Simulation summary

| compound | space group | system | functional | d(Ta–N) of the most stretched bond at compressive strain ε_c = 20% [Å] |
|---|---|---|---|---|
| TaN | P-6m2 | WC-type structure, in compression along [10-10], other stresses relaxed | r2SCAN meta-GGA | 2.320 |